DFT results

gas-phase TS for protolytic formation of Ta(OH)2Br3 from Ta(OH)Br4 and H2O with release of HBr, singlet path / ωB97X-D3(BJ) / forming H–Br bond length 1.53 Å / MBO of the forming H–Br bond 0.73